DFT (PBE) run on Cs2KMoF6 (space group Fm-3m) finished: magnetic moment = 0.00 μB/atom